- vanadium niobium oxide VNbO4 (C2/m, No. 12), (0 0 1) face, 6.2 Å film: DFT (r2SCAN) calculated energy band gap 0.55 eV
- magnesium cadmium hafnium nitride MgCd2Hf3N6 (P31m, No. 157): N12-SX (remark: doubtful: it includes the strain energy of another functional's geometry) alloy formation enthalpy from the P3m1 parent compounds MgHfN2 and CdHfN2 -0.088 meV/atom
- ordered Mg0.5Zn0.5S0.625Te0.375 (P3m1, No. 156), Te-site Bi (Bi(Te)) (site 3 of 3), 1 in 9: BEEF-vdW (remark: doubtful: the moment doesn't fit the electron count, so bands are partly filled on this k-mesh) total spin moment per cell 0.714 μ_B, max. atomic spin moment ms 0.201 μ_B
- intermetallic Pt2CuGa (I4/mmm, No. 139): HISS+SOC electronic density of states near the Fermi level (within about 0.2 eV) 0.194 states/eV per atom, average electron speed at the Fermi level 12.30 10⁵ m/s
- SnO2 (stannic oxide) (Pnma, No. 62), (0 0 1) face, 11.3 Å film: HISS calculated minimum direct band gap 4.206 eV; vs measured: SnO2 (P42/mnm): band gap = 3.6 eV (n-type)
- AgSSe2SrY (Cmcm, No. 63), (1 1 0) face, 7.8 Å film: DFT (r2SCAN) IP 5.31 eV
- intermetallic BaSr4InAl5 (P-6m2, No. 187), Al-site Mg (Mg(Al)) (3-fold site), 1 in 20: hybrid DFT (HSE06) electronic density of states near the Fermi level (within about 0.4 eV) 0.489 states/eV per atom
- NaICl2 (R-3m), neutral Cl vacancy, 28-atom cell: DFT (r2SCAN) calculated maximum gap around the Fermi energy 1.938 eV, calculated energy gap between occupied and unoccupied states 0.000 eV
- intermetallic Sr2Ag (Pnma, No. 62), (1 0 0) face, 8.8 Å film: hybrid DFT (HSE06) work function φ 2.62 eV
- Cs5HBr4 (I4/mmm), (100) surface, 10.1 Å film: hybrid DFT (HSE06) calculated minimum direct band gap 3.399 eV
- K5HBr4 (I4/mmm): DFT (r2SCAN) formation energy from the elements -1.70 eV per atom
- Al3As5Ga2InP (Cm, No. 8): GFN1-xTB (tight binding) polycrystalline longitudinal sound velocity 4.697 km/s, transverse elastic wave velocity in the polycrystal 2.420 km/s, elastic-constant Debye temperature TD 284.5 K
- Zr2C (dizirconium carbide) (R-3m, No. 166), (11-20) face, 8.3 Å film: DFT-LDA (remark: doubtful: it includes the strain energy of another functional's geometry) γ_surf 2.73 J/m^2
- Sc4P3Te (P63/mmc), Ta substituting for Sc (3-fold site), 12.5% Ta: AM05 electronic density of states near the Fermi level (within about 0.4 eV) 0.324 states/eV per atom
- intermetallic Pt2NiZn (P4/mmm, No. 123), Ni-site Cu (Cu(Ni)), 1 in 8: DFT (r2SCAN) electronic density of states near the Fermi level (within about 0.4 eV) 0.624 states/eV per atom, spin polarization near the Fermi level -39.87 %, total spin moment per cell 8.75 μ_B, max. atomic spin moment ms 0.952 μ_B
- CHf2N2Nb (I4mm, No. 107), (1 1 0) face, 9.0 Å film: rMS-RPBEl (remark: doubtful: it includes the strain energy of another functional's geometry) γ_surf 1.40 J/m^2
- intermetallic TaZn2 (P6_3/mmc, No. 194), Zn-site In (In(Zn)) (6-fold site), 1 in 24: HSE12 electronic density of states near the Fermi level (within about 0.4 eV) 0.291 states/eV per atom
- intermetallic FeCo3Ni3 (R3m, No. 160): DFT (PBEsol) (remark: without LO-TO splitting) ω_max(Γ) 295 cm⁻¹
- scandium tin oxide ScSnO2 (R-3m, No. 166), neutral interstitial Sn (Sn(i)), 28-atom cell: DFT-LDA electronic density of states near the Fermi level (within about 0.4 eV) 0.122 states/eV per atom
- niobium cobalt gallium antimonide Nb2Co2GaSb (I-42d, No. 122): MACE-MPA-0 (machine-learned potential) bulk modulus 174 GPa
- intermetallic Cu4ZnAl (C2/m, No. 12), (0 1 0) face, 3.5 Å film: DFT (r2SCAN) γ_surf 1.65 J/m^2
- intermetallic Sc3Ir2CoSn3 (P-62m, No. 189): r²SCAN+rVV10 electronic density of states near the Fermi level (within about 0.4 eV) 0.432 states/eV per atom, spin polarization near the Fermi level -9.01 %, max. atomic spin moment ms 0.836 μ_B
- VMo2 (P21/m), (001) surface, 14.9 Å film: PET-OMAD-S (machine-learned potential) γ_surf 3.02 J/m^2
- intermetallic CaAu4Ag2 (I4/mmm, No. 139), neutral interstitial Ag (Ag(i)), 28-atom cell: DFT (r2SCAN) max. displacement of host atoms 1.157 Å